DFT results

With r²SCAN, we obtain for rock salt yttrium bismuthide in Fm-3m a longitudinal speed of sound in a polycrystal of 3.691 km/s, a transverse speed of sound in a polycrystal of 2.155 km/s and an elastic Debye temperature of 225.1 K.

Calculations on Al3GaSbPAs2 in Amm2 with LC-ωPBE yield a longitudinal speed of sound in a polycrystal of 6.085 km/s, a transverse speed of sound in a polycrystal of 3.465 km/s and an elastic Debye temperature of 404.0 K.